We ran DFT-HSE06 on Al on Ti's site in anatase TiO2 (I41/amd) (in its lowest form at each charge) (remark: an unsure charge correction; not checked against measurements) and found that its variation in defect formation energy with Fermi level at the top of the valence band, charge state -1, isotropic volume change of +1.5% is 62 meV, its ΔE_form (+2% biaxial strain, (001) plane, q = -1, EF at VBM) is -38 meV and its change in defect formation energy at +1% strain under uniaxial stress along [100], charge state -1, Fermi level at the VBM is -5 meV.